At the B3LYP-D4/C-PCM level, H3PO4-assisted hydrolysis of the Si–Ge bond in the SiGe cluster model SiH(GeH3)(OH)-GeH3 in aqueous solution (3 further explicit waters, etchant at 1 mol/L, direct path with no adduct) (remark: this method missed its lab check; ωB97M-V's barriers for Ge and SiGe are far above those from measured etch rates) shows a Gibbs energy rise at 25 °C (between the two points that set ωB97M-V's barrier) of 101.2 kJ/mol. At the HSE06 level, C_{O}–W_{Hf} in monoclinic hafnium dioxide (charge -2, spin 1, on the O site with 4 Hf at a mean 2.20 Å, about C1 symmetry, nucleus: C with 1 W at 2.04 Å and 3 Hf at 2.10 to 2.17 Å, part of the defect, 2.04 Å from the atom with the most spin) shows an isotropic ¹³C hyperfine coupling a of -11.5 MHz, an axial ¹³C hyperfine coupling b (A∥ = a + 2b) of -1.70 MHz, a net spin on the atom (in its Voronoi cell) of 0.085 electrons, a net s spin on the atom (in its PAW sphere) of -0.003 electrons and a net p spin on the atom (in its PAW sphere) of 0.013 electrons. According to r²SCAN-D4//rev-vdW-DF2, solid Fe(C9H14P)(C5H5) (C9H14P has SMILES CC(C)(C)[PH+]=C1C=CC=C1) (molecular crystal, space group P212121, 4 formula units per primitive cell) (remark: the same calculation in rev-vdW-DF2 missed its lab check on differences between like compounds; melting and decomposition are ignored; this method overstates metal-organics' vapor pressures, on average over tenfold) has a log10 of the vapor pressure in Pa (25 °C) of 0.8, a log10 of the vapor pressure in Pa (50 °C) of 2.1, a log10 of the vapor pressure in Pa (100 °C) of 4.0, a log10 of the vapor pressure in Pa (150 °C) of 5.5 and a sublimation temperature at a vapor pressure of 1 Torr of 324 K. At the HSE06 on r²SCAN geometries level, an O atom (bonded to 3 In and 1 Zn at 2.01 to 2.24 Å) in indium zinc oxide (amorphous, 5 In per 1 Zn) (defect-free, quenched sample 5) (remark: such values missed their lab check; a learned potential made the glass) shows a quadrupole coupling C_Q of ¹⁷O of 3.19 MHz. At the r2SCAN level, trinickel silicide (Ni3Si) [Pm-3m, cubic] (L12 structure, in shear on (111) along [11-2], other stresses relaxed) (remark: past the first instability in r2SCAN) shows a true shear stress (at 7% shear strain) of 5.91 GPa, a true shear stress (at 10.5% shear strain) of 7.64 GPa, a true shear stress (at 14% shear strain) of 8.66 GPa, a true shear stress (at 14.9% shear strain) of 8.82 GPa, a true shear stress (at 15.8% shear strain) of 8.85 GPa and a true shear stress (at 17.5% shear strain) of 8.70 GPa. At the r2SCAN level, the Pd_{i} defect in FeSi-type ruthenium monosilicide [P2_13, cubic] shows a distance from the Pd atom to its nearest neighbour, Si (charge 0) of 2.14 Å and a distance from the Pd atom to its nearest neighbour, Si (charge -1) of 2.14 Å. According to HSE06//r²SCAN+rVV10, HBr-covered Cu2O(111) (0.8 HBr/nm², initially bare) (1.24 nm² cell) (remark: a rebuilt layer, which a real surface needn't reach) has a shift of the vacuum level from the unmodified surface (against the potential deep in the slab) of -0.04 eV. According to PBEsol, indium(III) arsenide (InAs) [F-43m, cubic] (in biaxial tension in (110), equal strains in the plane, free along its normal) (remark: not checked against measurements) has an ideal biaxial strength (first peak of the true stress) of 9.33 GPa and an engineering biaxial strain at the peak stress of 16 %. According to r2SCAN, an O atom (bonded to 1 In and 2 Ga; 3.16 Å from the defect) at an O vacancy (charge +2; the missing O was bonded to 1 In and 2 Ga; nearest metals Ga at 2.4 Å, In at 2.5 Å, Ga at 2.5 Å, In at 3.1 Å and Ga at 3.6 Å) in indium gallium oxide (amorphous, 1 In per 2 Ga) (remark: such values missed their lab check; a learned potential made the glass; includes a lasting rearrangement of the glass) has a quadrupole coupling C_Q of ¹⁷O of 5.93 MHz and a field-gradient asymmetry η of 0.16. According to r²SCAN on HSE06 geometries, Ca_{Al}–F_{O} in alpha-aluminium oxide (charge +1, spin 1/2, about C1 symmetry, nucleus: Al with 6 O at 1.83 to 1.98 Å, 3.28 Å from the atom with the most spin) has a quadrupole coupling eQVzz/h of ²⁷Al of 3.37 MHz and a net spin on the atom (in its Voronoi cell) of -0.002 electrons. At the HSE06 on r²SCAN geometries level, interstitial copper at the 90° Shockley partial with an phosphorus core in indium(III) phosphide (InP) [F-43m, cubic] (Burgers vector 1/6⟨112⟩, line along ⟨110⟩, glide plane (111), core structure: glide set, with the double-period reconstruction, one defect per 16.7 Å of line) (remark: the same calculation in r2SCAN missed its lab check in Si; includes the potential of a charged line, which depends on the cell) shows a binding energy to the dislocation (positive if they attract, Fermi level at mid-gap, charge -1 at the core and +1 in the bulk) of 0.25 eV and a binding energy to the dislocation (positive if they attract, charge +1) of 0.06 eV. At the ωB97M-V//ωB97X-D3(BJ) level, the gas-phase silylation ScBr3 + Si2Cl6 → Sc(SiCl3)Br2 + SiBrCl3 (remark: not checked against measurements; an atom bridges the metal and another atom in the product) shows a reaction enthalpy at 298 K of 58.5 kJ/mol, a Gibbs energy of reaction at 100 °C and 1 bar of 51.2 kJ/mol, a Gibbs energy of reaction at 200 °C and 1 bar of 48.8 kJ/mol, a Gibbs energy of reaction at 300 °C and 1 bar of 46.3 kJ/mol and a Gibbs energy of reaction at 400 °C and 1 bar of 43.8 kJ/mol. At the RPBE level, intermetallic CuZn [Pm-3m, cubic] (in shear on (112) along [-1-11], other stresses relaxed) (remark: the same calculation in r2SCAN missed its lab check; so low a stress is rough, and there may be a later peak; the crystal gives way abruptly) shows an ideal shear strength (first peak of the true stress) of 0.34 GPa. According to r2SCAN, B on Mg's site next to a vacancy of O in MgO [Fm-3m] (charge +1, atom: O with 1 B at 1.43 Å and 4 Mg at 2.15 to 2.25 Å, 1.4 Å from the defect) has a Bader charge of O (ground state) of -1.68 e and a change in the Bader charge of O (from the perfect crystal) of -0.01 e. According to harmonic transition-state theory on optB88-vdW//rev-vdW-DF2, the reaction SiH4* → SiH3* + H* on Si-terminated TaSi2(10-12) precovered with 6.5 I per nm² (1.53 nm² cell) (remark: the same calculation in rev-vdW-DF2 missed its lab check on clean surfaces' barriers; the surface itself rearranges; the layer rearranges into a higher form than its reference, and a lower one may exist; an adsorbed state may be short-lived; the barrier may be far too high, as the path may not begin at the reactant's lowest pose; the search may have missed a lower arrangement of the layer; getting through the layer probably has a higher barrier) has a log10 of the backward rate constant in s⁻¹ (300 °C, per site at unit coverages) of 10.7. At the rev-vdW-DF2 level, an ordered monolayer of C6H6O (R-OH → RO* + ½ H2, R = phenyl) on adsorbate-free Ru(0001) surface (3.97 molecules per nm², 2 per cell) (remark: not checked against measurements; a ring has leant over, and binds through its carbons) shows a reaction energy per molecule (from the uncoated surface and the gas, negative if favourable) of -1.65 eV and a reaction energy per area (from the uncoated surface and the gas, negative if favourable) of -6.6 eV/nm².